With rVV10, we obtain for a vanadium-on-Hf substitution (site 2 of 3) in monoclinic ZrHf<sub>3</sub>S<sub>7</sub>Se (space group Pm, monoclinic) (1 of 6 replaced) a substitution energy of 2.8 eV.
With PBEsol, we obtain for orthorhombic Ti-Co-Ni-Al compound Ti<sub>2</sub>CoNi<sub>3</sub>Al<sub>10</sub> (space group Amm2, orthorhombic) a density of states within about 0.4 eV of the Fermi level of 0.373 states/eV per atom, a highest zone-centre vibration of the computed cell of 422.6 cm⁻¹ and an energy of mixing from TiNi2Al5 and TiCo2Al5 in the I4/mmm structure of -0.77 meV/atom.
Calculations on neutral V<sub>Mg</sub> (next to 12 Mg) in hexagonal Mg-Zr-Ni compound Mg<sub>14</sub>ZrNi (space group P-6m2, hexagonal) (pure-element reservoirs, 32-atom supercell) with optPBE-vdW (remark: doubtful: it includes the strain energy of another functional's geometry) yield a defect formation energy of 0.7 eV.
Calculations on Ti substituting for Ta (site 1 of 2) in 6R-TaSe2 (space group R3m) (1 in 8) with PBEsol (remark: doubtful: it includes the strain energy of another functional's geometry) yield a substitution energy of -1.0 eV.
Calculations on orthorhombic ordered Sc<sub>2</sub>Te<sub>0.5</sub>Se<sub>0.5</sub> (space group Cmcm, orthorhombic) with vdW-DF-cx (remark: doubtful: it includes the strain energy of another functional's geometry) yield an energy of mixing from Sc2Te and Sc2Se in the I4/mmm structure of 25.74 meV/atom.
With SCAN+rVV10, we obtain for Sc4BiTe2Se (space group P2/m) a density of states within about 0.4 eV of the Fermi level of 0.563 states/eV per atom.
Calculations on Se<sub>N</sub> (4-fold site) in orthorhombic K<sub>2</sub>BC<sub>3</sub>N<sub>3</sub> (space group Fdd2, orthorhombic) (1 of 12 replaced) with HSE06 yield a calculated widest gap near the Fermi level of 2.296 eV, a calculated gap between filled and empty levels of 2.296 eV, a net spin moment of the cell of 1 μB and a largest spin moment on one atom of 0.329 μB.
Calculations on triclinic AgCN<sub>4</sub>H<sub>4</sub> (space group P-1, triclinic) with DD-r²SCANH yield a calculated widest gap near the Fermi level of 5.312 eV and a calculated gap between filled and empty levels of 5.312 eV.
With r²SCAN+SOC, we obtain for a neutral Pt vacancy in ScHfPtPd (space group F-43m) (32-atom cell, from the pure elements) (remark: doubtful: it includes the strain energy of another functional's geometry) a defect formation energy of 3.2 eV.
Calculations on triclinic Fe-Pt-Ni compound Fe<sub>3</sub>Pt<sub>2</sub>Ni<sub>2</sub> (space group P-1, triclinic) with HSE06 (remark: doubtful: the cells may be in different spin or electronic states, so their differences needn't come from the stated change) yield a density of states within about 0.4 eV of the Fermi level of 0.370 states/eV per atom, a spin polarisation near the Fermi level of -43.92 % and a largest spin moment on one atom of 3.364 μB.
With HSE06, we obtain for SnTe5 (space group Cmcm) a calculated band gap of 0.0 eV.
Calculations on tetragonal Zr-Mn-Pt compound ZrMnPt<sub>2</sub> (space group P4/mmm, tetragonal) with optB88-vdW yield a density of states within about 0.4 eV of the Fermi level of 0.590 states/eV per atom, a spin polarisation near the Fermi level of -78.79 % and a largest spin moment on one atom of 2.986 μB.